Simulation summary

| crystal | symmetry | case | theory | remark | result |
|---|---|---|---|---|---|
| hydroxylated monoclinic HfO$_2$($\bar{1}$11) with 2.3 terminal and 2.3 bridging OH/nm² | - | reaction O-H* + SiMe3Cl → O-SiMe3* + HCl (first ligand exchange), lateral cell area of 1.31 nm² | transition-state theory on HSE06-D3(BJ)//r2SCAN+rVV10 | r2SCAN+rVV10 missed its lab check on barriers; a lower path may exist; the saddle may be that of another motion | log10 of the rate coefficient in s⁻¹ for the barrier crossing out of an intermediate at 100 °C -0.6; log10 of the rate coefficient in s⁻¹ for the barrier crossing out of an intermediate at 200 °C 2.3; log10 of the rate coefficient in s⁻¹ for the barrier crossing out of an intermediate at 300 °C 4.2; log10 of the rate coefficient in s⁻¹ for the barrier crossing out of an intermediate at 400 °C 5.5 |
| O adatom on a freestanding GaS monolayer | - | - | HSE06 | - | favoured charge state q for E$_F$ in the middle of the gap 0.00 e; only stable charge state q 0.00 e |
| H-transfer step from adsorbed CH$_3$C(CH$_3$)N to the Mo(321) surface, CH$_3$C(CH$_3$)N* → CH$_3$C(CH$_2$)N* + H* | - | - | harmonic transition-state theory on r2SCAN+rVV10//rev-vdW-DF2 | the same calculation in rev-vdW-DF2 missed its lab check on barriers | log10(k$_1$/s⁻¹), forward step, T = 200 °C 13.0; log10(k$_1$/s⁻¹), forward step, T = 300 °C 12.9; log10(k$_1$/s⁻¹), forward step, T = 400 °C 12.8; log10(k$_{rev}$/s⁻¹) at 300 °C, per site at unit coverages 4.4 |
| cod adsorbed on Si-terminated PtSi(011) (axes b < a < c) | - | cod: 1,5-cyclooctadiene | detailed balance with unit sticking on rev-vdW-DF2 | this method missed its lab check on binding energies | log10(k$_d$/s⁻¹) for desorption at 200 °C -1.8; log10(k$_d$/s⁻¹) for desorption at 300 °C 1.7; log10(k$_d$/s⁻¹) for desorption at 400 °C 4.1 |
| 4H-SiC | P63mc | Zn on C's site, 4H polytype, hexagonal (h) C site, charge +1, 3 unpaired electrons | r²SCAN | - | Zn off-centering distance d$_{off}$ 0.01 angstrom |
| MoO$_2$Cl$_2$* + Si* -> MoO$_2$Cl* + SiCl* step on the Si-terminated tetragonal MoSi$_2$(112) slab | - | - | rev-vdW-DF2 | this method missed its lab check; the surface itself rearranges | activation barrier with respect to the separately adsorbed reactants 0.66 eV |
| Cr single atom + 2 V_S2 (adjacent columns) in free-standing 1H-MoS$_2$ monolayer | - | adatom binding site, substrate supercell of 77 atoms | r2SCAN+rVV10 | - | ε$_{HOMO}$ relative to E$_{vac}$ on the atom's side -5.65 eV; lowest unoccupied level relative to vacuum on the atom side -4.87 eV |
| Li$_2$AuIn | F$\bar{4}$3m | - | r²SCAN | not checked against measurements | fraction of the Fermi surface area on open sheets 88 %; closed hole pockets, proportion of FS area 12 % |
| the reaction Rh(s) + Al(CH3)3(g) → RhAl(s) + 3/4 C(s) + 9/4 CH4(g) | - | - | RPBE//rev-vdW-DF2 | this method missed its lab check, putting depositions too far uphill | electronic energy of reaction -3.27 eV; thermodynamic driving force as ΔG of reaction at 200 °C, each gas at 1 bar -3.58 eV; thermodynamic driving force as ΔG of reaction at 300 °C, each gas at 1 bar -3.65 eV; thermodynamic driving force as ΔG of reaction at 400 °C, each gas at 1 bar -3.71 eV |
| alpha-Al2O3 | R-3c | interstitial N, charge 0, spin 1/2, about C1 symmetry | DD-PBE0 on HSE06 geometries | - | spin population summed over all Al atoms 0.04 electrons; spin population summed over all N atoms 0.49 electrons; spin population summed over all O atoms 0.47 electrons |
| In-Ga-O in the amorphous phase (In:Ga at. ratio 3:1) | - | O atom (bonded to 4 In at 2.09 to 2.39 Å), pristine structure from quench run 1 | r2SCAN with semicore states | such values missed their lab check; a learned potential made the glass | nuclear quadrupole coupling constant C_Q of ¹⁷O 3.03 MHz |
| amorphous In$_2$O$_3$ | - | In atom (bonded to 5 O; 3.54 Å from the defect) at interstitial H (charge -1; as a hydroxyl; nearest metals In at 2.6 Å, In at 2.7 Å, In at 3.0 Å, In at 3.1 Å and In at 3.2 Å) | r²SCAN | not checked against measurements; a learned potential made the glass; it may ionize in a larger cell; metals trap two of the electrons, and in HSE06 such forms are almost never as stable as charge +1; includes a lasting rearrangement of the glass; without the cell's charged background, about 0.2 eV higher per unit of positive charge; with the core hole its sign may differ | In 1s XPS binding energy shift (initial-state approximation) referenced to the mean of all In sites in the defect-free film -0.14 eV; initial-state indium 1s core-electron binding energy minus that of the same atom without the defect -0.41 eV |